First-principles data

According to RPBE, Ir on Si's site in CoSi in P213 (remark: not checked against measurements; it's magnetic in only some functionals) has a ΔEf relative to the most stable Ir site (Co-rich limit set by E_f = 0 for a native defect) of 0.49 eV, a ΔEf relative to the most stable Ir site (Si-rich limit set by E_f = 0 for a native defect) of 3.94 eV and an E_f − E_f,min for Ir sites at mid-range chemical potentials of 2.21 eV.
According to RPBE, Ir_{Si} in orthorhombic titanium disilicide (TiSi₂) in Fddd, No. 70 (cell axes in order of increasing length a, b, c) (remark: not checked against measurements) has a ΔEf relative to the most stable Ir site (Ti-rich limit set by E_f = 0 for a native defect) of 0.00 eV, a ΔEf relative to the most stable Ir site (Si-rich limit set by E_f = 0 for a native defect) of 4.43 eV and an E_f − E_f,min for Ir sites at mid-range chemical potentials of 1.90 eV.